Simulation summary

We ran r2SCAN on an O atom (bonded to 2 In and 2 Zn; 2.39 Å from the defect) at an O vacancy holding one H (charge +1; as H on metal; the missing O was bonded to 2 In and 1 Zn; nearest metals In at 2.1 Å, In at 2.1 Å, Zn at 2.3 Å, Ga at 2.9 Å and Zn at 3.1 Å) in glassy InGaZnO4 (remark: not checked against measurements; a learned potential made the glass; the structure isn't a minimum in HSE06; without the cell's charged background, about 0.2 eV higher per unit of positive charge; with the core hole its sign may differ) and found that its initial-state O 1s core-level binding energy shift relative to the O average in the defect-free film is 0.37 eV and its initial-state ΔBE(O 1s) vs. the same atom without the defect is 0.67 eV.